DFT results

Crystal; Space group; System; Functional; Minimum Fe–Al interatomic distance in charge state +1 [Å]
ordered AlSb0.75As0.25; P-43m; interstitial Fe atom, an ordered alloy; r2SCAN+rVV10; 2.72